Crystal  System  Method  Result
B3 beryllium sulfide (1 1 0) surface  10.3 Å film  DFT-PBEsol  ionization potential 6.47 eV
GeSe (germanium selenide)  Pb_Ge defect in a sheet, 1 in 16  HSE06@PBE  calculated widest gap near the Fermi level 1.387 eV; calculated gap between filled and empty levels 1.387 eV